First-principles data

compound  symmetry  theory  volume per atom [Å^3/atom]
Y4Te3S4  C2/m  DFT-HSE06  27.6